We ran HSE06 on the NbV2C2(11-20) surface (space group R-3m) (thickness t = 6.0 Å) and found that its work function Φ is 3.53 eV.
When the Mg4Zn3(0001) surface (space group P63/m) (thickness t = 11.5 Å) is calculated with r2SCAN, the work function Φ is 3.92 eV.
We ran HSE06 on the Sc3Ru2Cu(110) surface (space group P4/mmm) (thickness t = 4.5 Å) and found that its work function Φ is 3.79 eV.
When the (11-20) surface of Zr2O (space group P-3m1) (6.5 Å film) is calculated with HSE06, the work function Φ is 2.79 eV.